At the optB88-vdW//rev-vdW-DF2 level, CH2NH2* → CH2* + NH2* on Al/Ru-terminated RuAl(110) (remark: not checked against measurements) shows a Δ_rE for separately adsorbed species of -0.24 eV. At the optB88-vdW//rev-vdW-DF2 level, CH3CH2OH* → CH3CH2O* + H* on Mo(110) precovered with 4.5 N(CH3)2/nm² (slab cell with a surface area of 1.12 nm²) (remark: not checked against measurements; the layer rearranges into a higher form than its reference, and a lower one may exist) shows a Δ_rE for separately adsorbed species of -1.59 eV. According to r²SCAN+rVV10, the reaction Zn-O + H2 → Zn-H + H-O of one molecule with one Zn-O bond in a-ZnSnO3 (avg. over 3 typical bond sites) (remark: this method missed its lab check on reaction energies; a learned potential made the glass; the search is unsure in glasses with a metal; reducing the cations instead may be far more favourable; at some sites the attacked bond doesn't fully break; at some sites the energy may include a settling of the glass) has a ΔE_r with respect to the isolated gas molecule and the empty glass host (exothermic if < 0) of 1.22 eV. At the optB88-vdW//rev-vdW-DF2 level, the reaction N2H4* → 2 NH2* on Ru(10-15) precovered with 1.2 chd per nm² (1.69 nm² cell, chd: 1,3-cyclohexadiene) (remark: not checked against measurements) shows a Δ_rE for separately adsorbed species of -2.53 eV. According to r²SCAN+rVV10//rev-vdW-DF2, the surface reaction CH3C(O)CHC(CH2)O_ads → CH2C(O)CHC(CH2)O_ads + H_ads on single-crystal Rh(100) (remark: not checked against measurements) has a Δ_rE for separately adsorbed species of -0.57 eV. At the rev-vdW-DF2 level, SiH4* dissociation to SiH3* + H* over I-precovered (6.6 nm⁻²), Si-terminated C54-TiSi2(111) (slab cell with a surface area of 1.36 nm²) (remark: not checked against measurements; the surface itself rearranges; an adsorbed state may be short-lived) shows a Δ_rE for separately adsorbed species of 0.19 eV. At the rev-vdW-DF2//r²SCAN+rVV10 level, the reaction O-Mn(C5H5)* + H2 → O-MnH* + CpH (co-reactant's ligand exchange; following O-H* + MnCp2 → O-Mn(C5H5)* + CpH; the grafted Mn is bonded to one O and one OH of the surface) on α-cristobalite SiO2(101) with single silanols (one OH per surface Si) at 4.9 per nm² (in-plane supercell area 1.63 nm²) (remark: not checked against measurements; a second program differs on some of this step's energies; the reference surface isn't in its lowest form; the reference surface relaxed to a lower form) shows an E_rxn (separated products vs. separated reactants) of 1.11 eV, a reaction energy ΔE, separated reactants → adsorbed products (before desorption) of 0.38 eV and a desorption energy E_des (gaseous product) of 0.73 eV. At the rev-vdW-DF2 level, the reaction Hf(cyclo[CCHCHCHCH])(NH)* → Hf(NH)* + cyclo[CCHCHCHCH]* on Hf/N-terminated HfN(100) (remark: this method puts whole depositions too far uphill) shows a Δ_rE for separately adsorbed species of 1.42 eV. At the RPBE//rev-vdW-DF2 level, the reaction Al(acac)(CH3)2* → Al(CH3)2* + acac* on Al/Cu-terminated θ-CuAl2(101) (acac: acetylacetonate) (remark: this method puts whole depositions too far uphill) shows a Δ_rE for separately adsorbed species of -0.22 eV. At the optB88-vdW//rev-vdW-DF2 level, the reaction Ti(N(CH3)2)2Cl2* → Ti(N(CH3)2)2Cl* + Cl* on Si/Ti-terminated Ti5Si3(0001) (remark: this method puts whole depositions too far uphill; the program warned about an electronic state) shows a Δ_rE for separately adsorbed species of -1.29 eV. According to RPBE//r²SCAN+rVV10, the reaction Ga(C2H5)2* → GaC2H5* + H* + C2H4(g) (β-hydride elimination; the group's β H atom goes to a surface Ga atom that is three or more bonds from its site) at two bonded surface atoms (Ga-H and Sb-Ga(C2H5)2) on otherwise clean GaSb(110) surface (in-plane supercell area 1.58 nm²) (remark: not checked against measurements) has an energy of reaction to the separated products of 0.82 eV, a reaction energy with products still adsorbed of 0.82 eV and a desorption energy E_des (gaseous product) of 0.00 eV. According to r²SCAN on r²SCAN+rVV10 geometries, the reaction In-O + HBr → In-Br + H-O of one molecule with one In-O bond in a-In2O3 (for one 2.23 Å In–O linkage taken as typical, its attacked In having 6 bonds to O and its outgoing O bridging 4 In at 101°, 103° and 114° to the linkage) (remark: the same calculation in r2SCAN+rVV10 missed its lab check on reaction energies; a learned potential made the glass; other bonds change too; the search is unsure in glasses with a metal; the molecule falls apart with no barrier; the attacked bond doesn't fully break; the gap nearly closes, so one determinant may be unreliable) has a ΔE_r with respect to the isolated gas molecule and the empty glass host (exothermic if < 0) of 1.96 eV. According to RPBE//r²SCAN+rVV10, the reaction Ga(C2H5)2* → GaC2H5* + H* + C2H4(g) (β-hydride elimination; the group's β H atom goes to a surface In atom that is bonded to its site) at two bonded surface atoms (In-H and P-Ga(C2H5)2) on otherwise clean InP(110) surface (in-plane supercell area 1.47 nm²) (remark: not checked against measurements) has an energy of reaction to the separated products of 1.25 eV, a reaction energy with products still adsorbed of 1.54 eV and a desorption energy E_des (gaseous product) of -0.29 eV. At the optB88-vdW//rev-vdW-DF2 level, the surface reaction CH3N(CH2)CH2_ads → CH3N(CH)CH2_ads + H_ads on single-crystal Pt(111) (remark: not checked against measurements) shows a Δ_rE for separately adsorbed species of -0.02 eV. At the RPBE//r²SCAN+rVV10 level, the etch step XeF2(g) → F (on 1 Si) + XeF (on 1 Ge) (XeF2 breaking its Xe-F bond) on clean, dimer-reconstructed Si0.5Ge0.5(100) with buckled dimers in a p(2×2) cell (A_cell = 1.22 nm²) (remark: not checked against measurements; one random arrangement of the alloy) shows a ΔE (separated reactants → product) of -3.39 eV. At the RPBE//r²SCAN+rVV10 level, the reaction CH3* + H* → CH4(g) (recombinative desorption) at two bonded surface atoms (In-CH3 and N-H) on otherwise clean InN(11-20) (1.40 nm² cell) (remark: not checked against measurements; the surface rearranged as it relaxed) shows an energy of reaction to the separated products of 0.52 eV, a reaction energy with products still adsorbed of 0.66 eV and a desorption energy E_des (gaseous product) of -0.14 eV. According to optB88-vdW//rev-vdW-DF2, the reaction Mo(CH3C(CH2)(CH3)N)((CH3)3CN)(N(CH3)2)2* → Mo((CH3)3CN)(N(CH3)2)2* + CH3C(CH2)(CH3)N* on Mo/Si-terminated tetragonal MoSi2(110) (remark: this method puts whole depositions too far uphill) has a Δ_rE for separately adsorbed species of -1.32 eV. According to r²SCAN+rVV10//rev-vdW-DF2, the bond-breaking step N2O* → N2* + O* on oxygen-precovered iridium (111), 9.7 O nm⁻² (slab cell with a surface area of 1.03 nm²) (remark: not checked against measurements; the search may have missed a lower arrangement of the layer) has a Δ_rE for separately adsorbed species of -1.25 eV. At the RPBE//r²SCAN+rVV10 level, the etch step *Ti + *OH + HF(g) → *Ti-F + H2O(g) (HF turning OH into H2O; once the site has reacted with 1 HF) on TiO2 (rutile, P4₂/mnm, clean (110) surface) (1.15 nm² slab cell) (remark: not checked against measurements; sensitive to the slab's thickness) shows a reaction energy at infinite separation of both reactants and products of 0.07 eV, a ΔE (separated reactants → separated products, best site) of -0.49 eV and a reaction energy before product desorption, relative to the separated reactants of -0.68 eV. According to rev-vdW-DF2 on r²SCAN+rVV10 geometries, the reaction La-O + HCl → La-Cl + H-O of one molecule with one La-O bond in a-La2O3 (at one 2.82 Å bond picked as typical, with the attacked La bonded to 6 O, and the leaving O to 5 La at angles of 81°, 85°, 93° and 175° to the bond) (remark: the same calculation in r2SCAN+rVV10 missed its lab check on reaction energies; a learned potential made the glass; other bonds change too; the search is unsure in glasses with a metal; the molecule falls apart with no barrier; the attacked bond doesn't fully break) has a ΔE_r with respect to the isolated gas molecule and the empty glass host (exothermic if < 0) of -1.55 eV. At the HSE06-D3(BJ)//r²SCAN+rVV10 level, the reaction BCl* → B* + Cl* (decomposition of an adsorbed fragment; the group's Cl moves to a surface Ge atom that is two bonds from its site) bridging the two atoms of one dimer (Ge and Ge) on otherwise uncovered germanium (001) surface with 2×1 periodicity (in-plane supercell area 2.56 nm²) (remark: not checked against measurements) shows a reaction energy, E(products) − E(reactants) of 0.13 eV. At the r²SCAN+rVV10//rev-vdW-DF2 level, H elimination from SiH3N(C(CH3)(NCH(CH3)2))(CH(CH3)2)* on Ni/Si-terminated NiSi(010), lattice axes ordered b < a < c, yielding SiH2N(C(CH3)(NCH(CH3)2))(CH(CH3)2)* + H* (remark: not checked against measurements; a lower, chelated state may have been missed) shows a Δ_rE for separately adsorbed species of -0.86 eV. At the RPBE//r²SCAN+rVV10 level, the etch step *OH + *OH → *O + H2O(g) (H2O forming from OH and a neighbouring OH; once the site has reacted with 2 HCl) on bare bixbyite Y2O3(111) (1.94 nm² cell) (remark: not checked against measurements; other bonds change too; the initial surface may have a lower form) shows a reaction energy (to the separated products, at the best site found) of 2.31 eV. According to r²SCAN+rVV10//rev-vdW-DF2, the reaction Cu(CF2C(O)CHC(CF3)O)(hfac)* → Cu(hfac)* + CF2C(O)CHC(CF3)O* on Al/Cu-terminated η2-CuAl(001) (axes b < c < a) (hfac: hexafluoroacetylacetonate) (remark: this method puts whole depositions too far uphill) has a Δ_rE for separately adsorbed species of -0.96 eV. According to rev-vdW-DF2, the reaction Sc(cyclo[CCHCHCHCH])Cp2* → ScCp2* + cyclo[CCHCHCHCH]* on Sc/Si-terminated ScSi(010) (axes c < a < b) (remark: this method puts whole depositions too far uphill; an adsorbate's ring lies on the surface, and has nearly left its metal) has a Δ_rE for separately adsorbed species of 0.13 eV. According to r²SCAN+rVV10//rev-vdW-DF2, N(CH3)2 group transfer from adsorbed Al(N(CH3)2)F2 to the Al-terminated NiAl(100) surface leaving adsorbed AlF2 (remark: this method puts whole depositions too far uphill) has a Δ_rE for separately adsorbed species of 0.32 eV. At the rev-vdW-DF2 on r²SCAN+rVV10 geometries level, the reaction Si-O + HBr → Si-Br + H-O of one molecule with one Si-O bond in fluorinated silicate glass (SiOF) containing 7 at.% F (Si36F8O68 cell) (one Si–O–Si linkage of 133° picked for low TS energy, reacting bond 1.62 Å, with 1 F and 3 O on the attacked Si and 2 Si on the leaving O) (remark: the same calculation in r2SCAN+rVV10 missed its lab check on reaction energies; the glass is a bond-switching model) shows a ΔE_r with respect to the isolated gas molecule and the empty glass host (exothermic if < 0) of 0.20 eV. At the RPBE//rev-vdW-DF2 level, the reaction Ti(NH2)Cp2* → TiCp2* + NH2* on N/Ti-terminated TiN(100) (remark: this method puts whole depositions too far uphill) shows a Δ_rE for separately adsorbed species of 0.97 eV. At the r²SCAN+rVV10//rev-vdW-DF2 level, the surface reaction CH3NC(CH3)(O)O_ads → CH3NC(CH3)O_ads + O_ads on single-crystal Cu(111) (remark: not checked against measurements) shows a Δ_rE for separately adsorbed species of -1.12 eV. According to RPBE//rev-vdW-DF2, the reaction Hf(CH3O)(MeCp)2* → Hf(CH3O)(MeCp)* + (MeCp)* on Si-terminated HfSi(210) (axes b < c < a) (remark: this method puts whole depositions too far uphill) has a Δ_rE for separately adsorbed species of -0.44 eV. At the r²SCAN+rVV10 level, the reaction PHC(CH3)3* → PH* + H* + CH2C(CH3)2(g) (β-hydride elimination; the group's β H atom goes to a surface As atom that is three or more bonds from its site) at two bonded surface atoms (Ga-PHC(CH3)3 and As-H) on otherwise clean GaAs(110) surface (in-plane supercell area 1.35 nm²) (remark: not checked against measurements) shows an energy of reaction to the separated products of 2.42 eV, a reaction energy with products still adsorbed of 2.08 eV and a desorption energy E_des (gaseous product) of 0.34 eV. At the RPBE//rev-vdW-DF2 level, the reaction CH3NCH* → CH3NC* + H* on Ni(111) (remark: not checked against measurements) shows a Δ_rE for separately adsorbed species of -0.41 eV.